Calculations on ZrMnPt6 (P4/mmm) (elements: Mn and Pt) with r2SCAN yield a minimum Mn/Pt site-exchange energy of 1.40 eV.